First-principles data

## Mg4SiTe6 (Cc)
r2SCAN+SOC results
electronic band gap at the r2SCAN+SOC level: 1.00 eV